Computed values

MoZr5N6 [P-6m2]
functional: PBEsol
DOS within ~0.4 eV of EF: 0.413 states/eV per atom